Calculated properties

Q: What does r2SCAN+rVV10 give for InSbS (space group Pbam)?
A: The ΔE_f is -0.5 eV per atom.

Task: estimate the r2SCAN result for Au3Rb4Br (space group Cmcm).
Answer: ΔE_f -0.7 eV per atom

Q: What does r2SCAN give for aluminum orthoborate (AlBO3) (space group Cc)?
A: The ΔE_f is -2.8 eV per atom.

Q: What does r2SCAN give for Nb3Sb (space group Pm-3n)?
A: The ΔE_f is -0.4 eV per atom.

Q: What does r2SCAN give for WMg2O5 (space group Cmcm)?
A: The ΔE_f is -2.7 eV per atom.

Task: estimate the r2SCAN result for Bi2Hg2Sr (space group I41/amd).
Answer: ΔE_f -0.3 eV per atom

Q: What does r2SCAN+rVV10 give for Lu2PoS2 (space group Immm)?
A: The ΔE_f is -1.9 eV per atom.

Task: estimate the r2SCAN result for Be3SiO5 (space group P-1).
Answer: ΔE_f -2.9 eV per atom

Q: What does r2SCAN give for TiPd3O8 (space group Pm)?
A: The ΔE_f is -1.1 eV per atom.

Q: What does r2SCAN+rVV10 give for CuZn2 (space group P-3m1)?
A: The ΔE_f is -0.1 eV per atom.
Measurements on CuZn2 (phase not stated) find a formation enthalpy of -10.4 kcal/mol (298 K).

Task: estimate the HSE06 result for CuGe2O5 (space group Pmma).
Answer: ΔE_f -1.4 eV per atom

Q: What does vdW-DF3-opt2 give for Bi2Li4O (space group Cmmm)?
A: The ΔE_f is -1.1 eV per atom.